Calculated properties

When Cl on O's site next to Si on Al's site in alpha-Al2O3 (R-3c) (in its lowest form at each charge) is calculated with HSE06 (remark: the pair may not be bound; not checked against measurements), the lowest principal value of the elastic dipole (positive if it expands the crystal) (charge +2, Fermi level at the valence band top) is 7.6 eV, the middle principal value of the elastic dipole (positive if it expands the crystal) (charge +2, Fermi level at the valence band top) is 10.4 eV and the highest principal value of the elastic dipole (positive if it expands the crystal) (charge +2, Fermi level at the valence band top) is 30.7 eV. We ran HSE06 on the C_B–Si_B pair in c-boron nitride (charge +1, spin 1/2, about Cs symmetry, nucleus: B with 4 N at 1.54 to 1.60 Å, 2.59 Å from the atom with the most spin, mean of 2 alike) (remark: this charge is never the stable one; in a test radical the isotropic part was over 25% off the all-electron value) and found that its isotropic ¹¹B hyperfine coupling a is 5.02 MHz and its axial ¹¹B hyperfine coupling b (A∥ = a + 2b) is 1.26 MHz. When the intermediate in the aqueous cleavage of the Ge-Si bond of GeH(SiH3)(OH)-SiH3 (a cluster model of SiGe) by F⁻ with NH4⁺ (3 further explicit waters, etchant at 1 mol/L, its parts already together, direct path with no adduct; at this point: with the bond broken and a new group on the center) is calculated with ωB97M-V/SMD//B3LYP-D4, the intrinsic atomic orbital charge on the central Ge is 1.04 e, the intrinsic atomic orbital charge on the leaving Si is -0.28 e and the Ge-F Wiberg bond order (new bond) is 0.55. We ran DD-r2SCAN on the Cu_Ti defect in rutile titanium dioxide (net spin 2 μB at charge -1 and 1 μB at charge -2) (remark: depends on the cell's size; such values missed their lab check) and found that its relaxation energy (charge -1, from the geometry of charge -2) is 0.81 eV, its Huang Rhys factor (charge -1, from the geometry of charge -2) is 25, its effective phonon energy (charge -1, along the -1/-2 configuration coordinate) is 25 meV, its relaxation energy (charge -2, from the geometry of charge -1) is 0.81 eV, its Huang Rhys factor (charge -2, from the geometry of charge -1) is 24 and its effective phonon energy (charge -2, along the -1/-2 configuration coordinate) is 25 meV. When an O atom (bonded to 1 In, 1 Ga and 1 Zn at 1.84 to 2.15 Å) in amorphous mixed oxide of indium, gallium and zinc in the atomic proportions 1:3:2 (defect-free, quenched sample 6) is calculated with HSE06 on r2SCAN geometries (remark: such values missed their lab check; a learned potential made the glass), the quadrupole coupling C_Q of ¹⁷O is 4.09 MHz. We ran RPBE//r2SCAN+rVV10 on the reaction CH3* + H* → CH2* + H2(g) (elimination from an adsorbed fragment; the group's H leaves with the other site's H) at two bonded surface atoms (Si-CH3 and C-H) on otherwise H-terminated 4H-SiC(11-20) (1.07 nm² cell) (remark: not checked against measurements) and found that its reaction energy (to the separated products, at the best site found) is 2.99 eV. When a Ge dangling bond (backed by three O) near the interface of GeO2 on Ge(001) (3.7 Å into the amorphous GeO2 from interface 2, total charge 0, reaction: Ge-H + NH3 → Ge-NH2 + H2) is calculated with RPBE (remark: one path at one site in one model; the bonds that change differ from those named; not checked against measurements), the energy of the initial state relative to the neutral passivated site alone and NH3 in the gas is 0.75 eV. When the ligand transfer Cl* + CH3COOH → CH3COO* + HCl, which hands CH3COO to a top Cu atom (originally bonded to 3 Cl) on CuCl(110) facet (1.60 nm² cell) is calculated with r2SCAN+rVV10 (remark: not checked against measurements; the ligand ends on another atom; the product has a lower form; the whole slab distorted, so it may not be the real surface), the reaction energy (from the separated reactants to the separated products) is 0.84 eV. We ran PBEsol ΔSCF on r2SCAN+rVV10 geometries on a surface Hf atom (bonded to 6 O and N, and to F of the adsorbate; 1.6 Å below the adsorbate-free surface's top heavy atom) beside intact adsorbed MoF6 on aminated monoclinic HfO2(001), with 3.8 bridging NH2 and 3.8 bridging OH per nm² (coverage 0.95 per nm²) (remark: its lab check passed, but had no case like this; the surface is metastable, as it has a lower form; at best metastable, as a reacted form is lower; less sure for a transition metal in a compound) and found that its core-level Hf 4f7/2 binding-energy shift (relative to the substrate's own line) is 0.37 eV. We ran TASK on a near-interface V_S–N defect in an a-HfO2/ML MoS2 stack (1.5 Å into the monolayer MoS2 from interface 1) (remark: one site in one model; shallow levels aren't counted) and found that its stable charge with the Fermi level at the VBM of monolayer MoS2 is 1 e and its stable charge with the Fermi level at the CBM of monolayer MoS2 is -1 e. When the reaction Ru(C6H6)(chd)* → Ru(C6H6)* + chd* on Ru(0001) precovered with 3.8 NH per nm² (1.59 nm² cell, chd: 1,3-cyclohexadiene) is calculated with RPBE//rev-vdW-DF2 (remark: only an estimate, as no saddle converged; the reactant is unbound in this method, so this means little), the activation barrier from the adsorbed reactant is 4.92 eV. When the ligand-exchange pathway from RuHF4 + SiH4 to RuH2F3 + SiH3F in the gas phase is calculated with ωB97M-V//ωB97X-D3(BJ), the Eckart tunneling factor at the highest transition state (100 °C, quartet path) is 1, the Eckart tunneling factor at the highest transition state (200 °C, quartet path) is 1, the Eckart tunneling factor at the highest transition state (300 °C, quartet path) is 1 and the Eckart tunneling factor at the highest transition state (400 °C, quartet path) is 1. We ran HSE06 ΔSCF on r2SCAN geometries on a metal with a share of the trapped electrons at interstitial H (charge -1; with two electrons trapped on metals) in low-density non-crystalline InGaZnO4 (mass density 5.24 g/cm³) (remark: not checked against measurements; a learned potential made the glass; some sites may ionize in a larger cell; some sites aren't minima in HSE06; most sites include a lasting rearrangement of the glass; most sites are probably less stable than at charge +1) and found that its scatter (1σ) of the core-level In 3d binding-energy shift (over 37 sites where that is In) is 0.43 eV. We ran HSE06 on r2SCAN geometries on an In atom (bonded to 5 O at 2.09 to 2.20 Å) in amorphous In-Ga oxide (In:Ga = 3:1) (defect-free, quenched sample 8) (remark: such values missed their lab check, which had only other elements; a learned potential made the glass) and found that its quadrupole coupling C_Q of ¹¹⁵In is -172 MHz. We ran r2SCAN molecular dynamics on the recoil ejection of Br from the surface of Br/Al(110) at a coverage of 17.8 atoms/nm² (kick along the outward normal to the Br atom, which has 1 Br-Al bond to the surface and is outermost, 0.90 nm² cell at 0 K, one trajectory after a recoil of 5.424 eV, the departing fragment being the kicked atoms with any ligands that hung on them, less any that have broken away) and found that its kinetic energy of the departing fragment along the normal (at 168.86 fs) is 1.23 eV, its kinetic energy of the departing fragment along the normal (at 200.03 fs) is 0.49 eV, its kinetic energy of the departing fragment along the normal (at 261.52 fs) is 1.07 eV and its kinetic energy of the departing fragment along the normal (at 292.68 fs) is 0.71 eV. We ran BEEF-vdW on rev-vdW-DF2 geometries on an ordered monolayer of the thiol C11H25NS (R-SH → RS* + ½ H2, R = 11-aminoundecyl) on bare Pt(111) substrate (5 molecules per nm², 1 per cell) (remark: not checked against measurements) and found that its reaction energy per molecule (from the uncoated surface and the gas, negative if favourable) is -1.62 eV and its work function of the uncoated surface is 5.92 eV. When the bimolecular gas-phase insertion step GeH2 + SiF4 → GeH2FSiF3 is calculated with transition-state theory with Eckart tunneling on ωB97M-V//ωB97X-D3(BJ) (remark: this method missed its lab check on rates; may be far slower at low pressure), the log10 of the rate constant in cm³ molecule⁻¹ s⁻¹ (100 °C, high-pressure limit) is -19.5, the log10 of the rate constant in cm³ molecule⁻¹ s⁻¹ (200 °C, high-pressure limit) is -18.1, the log10 of the rate constant in cm³ molecule⁻¹ s⁻¹ (300 °C, high-pressure limit) is -17.2 and the log10 of the rate constant in cm³ molecule⁻¹ s⁻¹ (400 °C, high-pressure limit) is -16.5. When a Si atom (bonded to 3 O at 1.63 to 1.66 Å and 1 Si at 2.56 Å; 1.4 Å from the defect's centre; 3.2 Å into the amorphous SiO2 from the interface) at an O vacancy (charge 0; 2.2 Å into the amorphous SiO2 from the interface) in a stack of film of SiO2 on (001) Si0.5Ge0.5 fully strained to Si is calculated with PBEsol ΔSCF on HSE06 geometries (remark: atoms' shifts narrowly missed their lab check; one small model of the interface; the alloy is an ordered stand-in; the frozen core made Si's shifts 12% too large in test molecules; includes this model's interface dipole), the core-level Si 2p binding-energy shift (relative to the mean line inside the Si0.5Ge0.5 without the defect) is 3.37 eV, the initial-state part of the Si 2p shift (relative to the mean line inside the Si0.5Ge0.5 without the defect) is 1.80 eV and the final-state (screening) part of the Si 2p shift (relative to the mean line inside the Si0.5Ge0.5 without the defect) is 1.57 eV. When an O atom (bonded to 2 In and 2 Zn; 2.61 Å from the defect) at an O vacancy holding one H (charge -1; as H on metal; the missing O was bonded to 3 In and 1 Zn; nearest metals In at 2.2 Å, In at 2.2 Å, Zn at 2.3 Å, In at 2.3 Å and In at 3.1 Å) in a-InZnO (In:Zn = 1:2) is calculated with LAK on r2SCAN geometries (remark: such values missed their lab check; a learned potential made the glass; it may ionize in a larger cell; metals trap two of the electrons, and in HSE06 such forms are almost never as stable as charge +1), the quadrupole coupling C_Q of ¹⁷O is 1.95 MHz. When interstitial H in the near-interface region of the Al2O3/As-terminated GaAs(001) system (3.5 Å into the amorphous Al2O3 from interface 2, the lower As-terminated (001) face of GaAs against Al2O3, bonded to 1 O at charge +1, bonded to 1 Al at charge -1) is calculated with TASK (remark: one site in one model; one charge is only metastable; the same calculation in HSE06 missed its lab check), the transition level above valence band of GaAs (+1/-1) is -0.54 eV. When the Cu_Zn–Li_Zn pair in wurtzite zinc oxide (charge 0, spin 1, about Cs symmetry, nucleus: Zn with 4 O at 1.96 to 1.97 Å, 3.21 Å from the atom with the most spin, mean of 2 alike) is calculated with HSE06 (remark: the isotropic part lacks core polarization), the isotropic ⁶⁷Zn hyperfine coupling a is -4.48 MHz and the axial ⁶⁷Zn hyperfine coupling b (A∥ = a + 2b) is -0.44 MHz. We ran ωB97M-V//r2SCAN+rVV10 on the reaction GeH4(g) + NH2* → NH(GeH3)* + H2(g) (exchange with a surface group; the two bonds swap partners) at a surface Ga atom on otherwise uncovered (10-10) surface of GaN (a neighbouring N bears H, 1.32 nm² cell) (remark: not checked against measurements) and found that its adsorption energy before reaction (negative if bound) is -0.51 eV, its reaction energy (from the separated reactants to the separated products) is -0.16 eV, its reaction energy (from the separated reactants to the adsorbed products, before desorption) is -0.36 eV and its desorption energy of the gaseous product is 0.19 eV. When CH3CHCH2* → CH2CHCH2* + H* on Si-terminated IrSi(011) (b < a < c) with 15.3 Si nm⁻² preadsorbed (1.57 nm² cell) is calculated with r2SCAN+rVV10//rev-vdW-DF2 (remark: the same calculation in rev-vdW-DF2 missed its lab check on clean surfaces' barriers; the surface itself rearranges; the barrier may be too high, as the path starts above the reactants' lowest state; the layer is metastable), the activation barrier from the adsorbed reactant is 1.74 eV. When the transition state of nitrogen in-diffusion at the Ni–Si-terminated NiSi(010) surface (axes b < a < c, the most weakly bound atom of an adsorbed layer of 10.4 N atoms/nm² (6 per cell), with the others left on the surface, between its most stable site on the surface and that up to 2.15 Å deep) is calculated with rev-vdW-DF2 (remark: the saddle leads to a state with a displaced host atom), the largest displacement of a host atom (in the cell, from all its N atoms together) is 1.83 Å and the strain energy of the host lattice (in the cell, from all its N atoms together) is 5.16 eV. When a Zn atom (bonded to 4 O; 3.30 Å from the defect) at interstitial H (charge +1; as a hydroxyl; nearest metals Ga at 2.3 Å, Ga at 2.6 Å, In at 2.7 Å, Ga at 2.8 Å and In at 3.0 Å) in amorphous mixed oxide of indium, gallium and zinc in the atomic proportions 1:2:1 is calculated with r2SCAN (remark: such values missed their lab check; a learned potential made the glass), the quadrupole coupling C_Q of ⁶⁷Zn is -11.9 MHz and the field-gradient asymmetry η is 0.28. When an N atom (in C8H25HfN4; bonded to 2 C and Hf; one of 3 alike) of reacted Hf(NMe2)4 (split into C6H18HfN3 (on O) and C2H7N (with H from the slab, with no bond to the surface)) on OH/H-terminated AlN(10-10) (one OH on each top-layer Al, one H on each top-layer N) (coverage 1.08 per nm²) is calculated with r2SCAN ΔSCF on r2SCAN+rVV10 geometries (remark: not checked against measurements; the surface is metastable, as it has a lower form; other products may be lower), the core-level N 1s binding-energy shift (relative to N bonded to 2 C and Hf in gaseous Hf(NMe2)4) is -1.30 eV, the initial-state part of the N 1s shift (relative to N bonded to 2 C and Hf in gaseous Hf(NMe2)4) is -0.49 eV and the final-state (screening) part of the N 1s shift (relative to N bonded to 2 C and Hf in gaseous Hf(NMe2)4) is -0.81 eV. We ran HSE06 on r2SCAN geometries on a Ga atom (bonded to 5 O at 1.89 to 1.97 Å) in a-InGaO (In:Ga = 1:2) (defect-free, quenched sample 3) (remark: such values missed their lab check; a learned potential made the glass) and found that its quadrupole coupling C_Q of ⁷¹Ga is -10.1 MHz. We ran harmonic transition-state theory on optB88-vdW//rev-vdW-DF2 on the dissociation of BH2N(C(CH3)(NCH3))(CH3)* into Me-amd* and BH2* on Ni(111) (Me-amd: N,N'-dimethylacetamidinate) (remark: the same calculation in rev-vdW-DF2 missed its lab check on barriers; a lower, chelated state may have been missed) and found that its log10 of the forward rate constant in s⁻¹ (200 °C) is 5.0, its log10 of the forward rate constant in s⁻¹ (300 °C) is 6.5 and its log10 of the forward rate constant in s⁻¹ (400 °C) is 7.5. We ran r2SCAN+rVV10 on tetragonal (P4mm) BaTiO3(001) sandwiched between short-circuited Pt(001) electrodes (17 cation planes thick, ending in BaO, fcc Pt strained to fit the film, abrupt single-domain model, with Pb in place of all the outermost cations at its top interface, polarized away from the top interface, planes counted from the interface that the polarization points away from) (remark: not checked against measurements) and found that its mean cation Bader charge in cation plane 7 is 1.56 e, its mean cation Bader charge in cation plane 8 is 2.28 e, its mean cation Bader charge in cation plane 9 is 1.56 e, its mean cation Bader charge in cation plane 10 is 2.28 e, its mean cation Bader charge in cation plane 11 is 1.56 e and its mean cation Bader charge in cation plane 12 is 2.28 e. We ran r2SCAN+rVV10 on the ligand transfer O* + MoF6 → O-MoF5* + F*, which hands F to a top Sn atom (originally bonded to 5 O) on bare rutile SnO2(110) (1.29 nm² cell) (remark: sensitive to the slab's thickness) and found that its zero-point correction to the adsorption energy before reaction is 0.06 eV and its zero-point correction to the reaction energy (from the separated reactants to the product) is 0.02 eV. When a short-circuited W(110)/Hf0.5Zr0.5O2(001)/W(110) capacitor with a polar Pca2_1 film (8 cation planes thick, ordered alloy, bcc W strained to fit the film, abrupt single-domain model, polarization counted from cubic fluorite, with Ta in place of the metal of the electrode's first plane at its top interface, polarized away from the top interface) is calculated with RPBE on r2SCAN+rVV10 geometries (remark: not checked against measurements), the shift of the top interface's electron barrier from the unmodified interface's is -0.17 eV. We ran rev-vdW-DF2 on AlClI adsorbed on Al/Cu-terminated η2-CuAl (001) (b < c < a axis convention) and found that its shortest bond from adsorbate Al to surface Al is 2.50 Å, its shortest bond from adsorbate Al to surface Cu is 2.62 Å, its shortest bond from adsorbate Cl to surface Al is 2.46 Å, its shortest bond from adsorbate I to surface Al is 2.92 Å, its Al-Cl bond length within the adsorbate is 2.27 Å and its Al-I bond length within the adsorbate is 2.63 Å.